compound, space group, case, theory, result
tetragonal YSc2Zn, P4mm, "neutral Zn_Sc (13-fold site), supercell size: 32 atoms", DFT-HSE06, density of states N(E) averaged over approximately E_F ± 0.4 eV 0.938 states/eV per atom
monoclinic ordered Ge2.5Si1.5C3, Cm, -, DFT-HSE06, density of states N(E) averaged over approximately E_F ± 0.4 eV 0.092 states/eV per atom
trigonal Sc3Ir3Ge2Si, P31m, -, r²SCAN+SOC, density of states N(E) averaged over approximately E_F ± 0.4 eV 0.308 states/eV per atom
Cs2NaNbOF5, I4mm, "V substituting for Nb, 1 in 4", DFT-HSE06, density of states N(E) averaged over approximately E_F ± 0.4 eV 0.000 states/eV per atom; largest atomic spin magnetic moment 0.809 Bohr magnetons
monoclinic Ca3Mg2Al7, C2/m, "Hg_Al (6-fold site), 1-in-21 replacement", DFT (LDA), density of states N(E) averaged over approximately E_F ± 0.4 eV 0.418 states/eV per atom
trigonal Pt2Ag, P3, "neutral V_Ag (next to 3 Ag and 9 Pt), supercell size: 36 atoms", DFT-HSE06, density of states N(E) averaged over approximately E_F ± 0.4 eV 0.587 states/eV per atom
trigonal TiNbWN3, P3m1, "neutral Nb_W, supercell size: 24 atoms", BEEF-vdW, density of states N(E) averaged over approximately E_F ± 0.4 eV 0.324 states/eV per atom
orthorhombic V2TiMoS8, Pmm2, "Cd_V (site 2 of 2), 1-in-4 replacement", rMS-RPBEl, density of states N(E) averaged over approximately E_F ± 0.4 eV 0.426 states/eV per atom; spin polarisation in the vicinity of the Fermi level 40.67 %; net spin magnetisation per cell 5.258 Bohr magnetons; largest atomic spin magnetic moment 1.012 Bohr magnetons
hexagonal La2Ni2GeAs, P-6m2, "In_Ge, 1-in-4 replacement", r²SCAN+rVV10, density of states N(E) averaged over approximately E_F ± 0.4 eV 0.685 states/eV per atom
TaPd6Bi, P4/mmm, -, DFT-PBEsol, density of states N(E) averaged over approximately E_F ± 0.4 eV 0.555 states/eV per atom
Ca3Ga2Ge4, C2/m, "In substituting for Ge (next to 1 Ga and 2 Ge), 1 in 12", DFT-r2SCAN, density of states N(E) averaged over approximately E_F ± 0.4 eV 0.194 states/eV per atom
ZrTaSn2S8, P2/m, -, DFT-r2SCAN, density of states N(E) averaged over approximately E_F ± 0.4 eV 0.234 states/eV per atom